First-principles data

Crystal & System & Method & Remark & Result \\
\hline
gaseous Cu(nacnac)(N2) & name: (N,N'-dimethyl-2,4-pentanediiminato)(dinitrogen)copper & binary-encounter-Bethe (BEB) theory on Hartree-Fock orbitals with an ωB97M-V threshold & not checked against measurements & Maxwell-averaged electron ionisation rate coefficient ⟨σv⟩ at T$_e$ = 2 eV 1.4e-15 m³/s; Maxwell-averaged electron ionisation rate coefficient ⟨σv⟩ at T$_e$ = 3 eV 6.9e-15 m³/s; Maxwell-averaged electron ionisation rate coefficient ⟨σv⟩ at T$_e$ = 5 eV 3.5e-14 m³/s; Maxwell-averaged electron ionisation rate coefficient ⟨σv⟩ at T$_e$ = 10 eV 1.7e-13 m³/s \\
gaseous Si(nBu)Cl3 & name: butyltrichlorosilane & binary-encounter-Bethe (BEB) theory on G0W0 levels//ωB97X-D3(BJ) & not checked against measurements & Maxwell-averaged electron ionisation rate coefficient ⟨σv⟩ at T$_e$ = 2 eV 3.4e-16 m³/s; Maxwell-averaged electron ionisation rate coefficient ⟨σv⟩ at T$_e$ = 3 eV 3.7e-15 m³/s; Maxwell-averaged electron ionisation rate coefficient ⟨σv⟩ at T$_e$ = 5 eV 2.8e-14 m³/s; Maxwell-averaged electron ionisation rate coefficient ⟨σv⟩ at T$_e$ = 10 eV 1.6e-13 m³/s \\
gaseous WCl2Br3 & name: tribromodichlorotungsten & binary-encounter-Bethe (BEB) theory on Hartree-Fock orbitals with an ωB97M-V threshold & not checked against measurements; its ionization threshold is unsure & Maxwell-averaged electron ionisation rate coefficient ⟨σv⟩ at T$_e$ = 2 eV 4.8e-16 m³/s; Maxwell-averaged electron ionisation rate coefficient ⟨σv⟩ at T$_e$ = 3 eV 4.2e-15 m³/s \\
gaseous ZnMe(O2CH) & name: (formato)(methyl)zinc & binary-encounter-Bethe (BEB) theory on G0W0 levels//ωB97X-D3(BJ) & not checked against measurements & Maxwell-averaged electron ionisation rate coefficient ⟨σv⟩ at T$_e$ = 2 eV 1.6e-16 m³/s; Maxwell-averaged electron ionisation rate coefficient ⟨σv⟩ at T$_e$ = 3 eV 1.5e-15 m³/s; Maxwell-averaged electron ionisation rate coefficient ⟨σv⟩ at T$_e$ = 5 eV 1.1e-14 m³/s; Maxwell-averaged electron ionisation rate coefficient ⟨σv⟩ at T$_e$ = 10 eV 6.3e-14 m³/s \\
gaseous IrCp(CO)(N2) & name: carbonyl(cyclopentadienyl)(dinitrogen)iridium & binary-encounter-Bethe (BEB) theory on G0W0 levels//ωB97X-D3(BJ) & not checked against measurements & Maxwell-averaged electron ionisation rate coefficient ⟨σv⟩ at T$_e$ = 2 eV 1.5e-15 m³/s; Maxwell-averaged electron ionisation rate coefficient ⟨σv⟩ at T$_e$ = 3 eV 8.3e-15 m³/s; Maxwell-averaged electron ionisation rate coefficient ⟨σv⟩ at T$_e$ = 5 eV 4.2e-14 m³/s; Maxwell-averaged electron ionisation rate coefficient ⟨σv⟩ at T$_e$ = 10 eV 1.9e-13 m³/s \\
gaseous LuOF & name: fluorooxolutetium & binary-encounter-Bethe (BEB) theory on G0W0 levels//ωB97X-D3(BJ) & not checked against measurements & Maxwell-averaged electron ionisation rate coefficient ⟨σv⟩ at T$_e$ = 2 eV 3.3e-16 m³/s; Maxwell-averaged electron ionisation rate coefficient ⟨σv⟩ at T$_e$ = 3 eV 2.2e-15 m³/s; Maxwell-averaged electron ionisation rate coefficient ⟨σv⟩ at T$_e$ = 5 eV 1.2e-14 m³/s; Maxwell-averaged electron ionisation rate coefficient ⟨σv⟩ at T$_e$ = 10 eV 5.6e-14 m³/s \\
gaseous Mo(OH) & name: hydroxomolybdenum & binary-encounter-Bethe (BEB) theory on G0W0 levels//ωB97X-D3(BJ) & not checked against measurements & Maxwell-averaged electron ionisation rate coefficient ⟨σv⟩ at T$_e$ = 2 eV 9.3e-16 m³/s; Maxwell-averaged electron ionisation rate coefficient ⟨σv⟩ at T$_e$ = 3 eV 5e-15 m³/s; Maxwell-averaged electron ionisation rate coefficient ⟨σv⟩ at T$_e$ = 5 eV 2.2e-14 m³/s; Maxwell-averaged electron ionisation rate coefficient ⟨σv⟩ at T$_e$ = 10 eV 8.4e-14 m³/s \\
gaseous GeH3(CF3) & name: (trifluoromethyl)germane & binary-encounter-Bethe (BEB) theory on G0W0 levels//ωB97X-D3(BJ) & not checked against measurements & Maxwell-averaged electron ionisation rate coefficient ⟨σv⟩ at T$_e$ = 2 eV 6.7e-17 m³/s; Maxwell-averaged electron ionisation rate coefficient ⟨σv⟩ at T$_e$ = 3 eV 8.3e-16 m³/s; Maxwell-averaged electron ionisation rate coefficient ⟨σv⟩ at T$_e$ = 5 eV 7.4e-15 m³/s; Maxwell-averaged electron ionisation rate coefficient ⟨σv⟩ at T$_e$ = 10 eV 4.9e-14 m³/s \\
gaseous CHF2CHF & name: 1,2,2-trifluoroethyl radical & binary-encounter-Bethe (BEB) theory on G0W0 levels//ωB97X-D3(BJ) & not checked against measurements & Maxwell-averaged electron ionisation rate coefficient ⟨σv⟩ at T$_e$ = 2 eV 5.7e-17 m³/s; Maxwell-averaged electron ionisation rate coefficient ⟨σv⟩ at T$_e$ = 3 eV 5.7e-16 m³/s; Maxwell-averaged electron ionisation rate coefficient ⟨σv⟩ at T$_e$ = 5 eV 4.9e-15 m³/s; Maxwell-averaged electron ionisation rate coefficient ⟨σv⟩ at T$_e$ = 10 eV 3.4e-14 m³/s \\
gaseous P(NH2)3 & name: triaminophosphine & binary-encounter-Bethe (BEB) theory on G0W0 levels//ωB97X-D3(BJ) & not checked against measurements & Maxwell-averaged electron ionisation rate coefficient ⟨σv⟩ at T$_e$ = 2 eV 5.4e-16 m³/s; Maxwell-averaged electron ionisation rate coefficient ⟨σv⟩ at T$_e$ = 3 eV 3.5e-15 m³/s; Maxwell-averaged electron ionisation rate coefficient ⟨σv⟩ at T$_e$ = 5 eV 1.9e-14 m³/s; Maxwell-averaged electron ionisation rate coefficient ⟨σv⟩ at T$_e$ = 10 eV 9.1e-14 m³/s \\
gaseous GaH3(NH3) & name: amminetrihydridogallium & binary-encounter-Bethe (BEB) theory on G0W0 levels//ωB97X-D3(BJ) & not checked against measurements & Maxwell-averaged electron ionisation rate coefficient ⟨σv⟩ at T$_e$ = 2 eV 2.7e-16 m³/s; Maxwell-averaged electron ionisation rate coefficient ⟨σv⟩ at T$_e$ = 3 eV 2.1e-15 m³/s; Maxwell-averaged electron ionisation rate coefficient ⟨σv⟩ at T$_e$ = 5 eV 1.2e-14 m³/s; Maxwell-averaged electron ionisation rate coefficient ⟨σv⟩ at T$_e$ = 10 eV 5.9e-14 m³/s \\
gaseous VCl4 & name: vanadium tetrachloride & binary-encounter-Bethe (BEB) theory on G0W0 levels//ωB97X-D3(BJ) & not checked against measurements & Maxwell-averaged electron ionisation rate coefficient ⟨σv⟩ at T$_e$ = 2 eV 2.6e-16 m³/s; Maxwell-averaged electron ionisation rate coefficient ⟨σv⟩ at T$_e$ = 3 eV 2.7e-15 m³/s; Maxwell-averaged electron ionisation rate coefficient ⟨σv⟩ at T$_e$ = 5 eV 2e-14 m³/s; Maxwell-averaged electron ionisation rate coefficient ⟨σv⟩ at T$_e$ = 10 eV 1.1e-13 m³/s \\